DFT results

RPBE at r²SCAN's lattice gives the Mg_Hf-N_O complex in HfO2 (space group Pca2_1, orthorhombic) (charge +2, at a 3-fold site of O, C1 symmetry, local vibrational mode: the highest of 2) (remark: its lab check passed, but had no case like this) a harmonic wavenumber of 1091 cm-1.
rev-vdW-DF2 predicts that the band of the wag of CH2 bonded to two C (mixed with the wag of CH2 bonded to C and N; 2 modes per cell) at the reacting site after the step O-H* + SiMe3(NC4H8) → O-SiMe2(NC4H8)* + CH4 on amorphous SiO2 with 4.1 OH per nm² (1.5 nm² cell) (remark: such values missed their lab check in r2SCAN+rVV10; one small patch, and a learned potential made the glass; the product may have lower forms) has a harmonic wavenumber (intensity-weighted mean) of 1291 cm-1.
DFT-r2SCAN predicts that the P_Si-O_i complex in β-Si3N4 (charge 0, Cs symmetry, local vibrational mode: the 2nd highest of 3, mostly of atoms other than the defect's P and O, in a phonon gap) (remark: its lab check passed, but had no case like this) has a harmonic wavenumber of 831 cm-1.
DFT-r2SCAN predicts that the Al_Ga defect in wurtzite GaN (charge 0, C3v symmetry, local vibrational mode: the highest of 2, 2-fold degenerate, in a phonon gap) (remark: its lab check passed, but had no case like this) has a harmonic wavenumber of 395 cm-1.
r²SCAN+rVV10 gives the band of the Ga-O stretch of O bonded to Ga and Si (mixed with the Si-O stretch of O bonded to Ga and Si; one mode per cell) at the reacting site after the step O-H* + SiH3(NiPr2) → O-SiH3* + HNiPr2 on OH-terminated amorphous InGaZnO4 (6.9 OH nm⁻²) (1.2 nm² supercell) (remark: such values missed their lab check in r2SCAN+rVV10; one small patch, and a learned potential made the glass; the product may have lower forms) a harmonic wavenumber of 518 cm-1 and a harmonic wavenumber with D in place of H of 477 cm-1.
DFT-PBEsol predicts that the band of the antisymmetric C-H stretch of CH3 bonded to two Rh (one mode per cell) at the reacting site after the step AlMe3 → AlMe2* + Me* on uncovered (111) face of rhodium (1.0 nm² supercell) (remark: such values missed their lab check in r2SCAN+rVV10; the product may have lower forms) has a harmonic wavenumber of 2982 cm-1.
rev-vdW-DF2 predicts that the band of the symmetric Ge-H stretch of GeH3 bonded to Si (one mode per cell) at the reacting site after the step Ge2H6(g) → GeH3* + GeH3* (at the two atoms of one dimer (bare Si and bare Ge)) on otherwise H-covered Si(001)-2×1 (2.4 nm² cell) (remark: the product may have lower forms) has a harmonic wavenumber of 2037 cm-1.
r²SCAN+rVV10 predicts that a gain peak (mostly the umbrella of CH3 bonded to C; the highest in wavenumber of 3 such) in the infrared difference spectrum (after less before, reacting groups only, field normal to the surface, 20 cm-1 line width) of the step ZnEt2 → ZnEt* + Et* on uncovered (110) face of molybdenum (1.1 nm² supercell) (remark: such values missed their lab check in r2SCAN+rVV10; the product may have lower forms) has a harmonic wavenumber of 1570 cm-1.